Calculated properties

formula  space group  case  functional  remark  work function [eV]
Au3GaSn  P21/m  (010) surface, 8.4 Å film  DFT-r2SCAN  -  4.66
TaSeTe  P3m1  two-dimensional (2D) nanosheet, 2-layer slab  HSE06+D3(BJ)  doubtful  4.78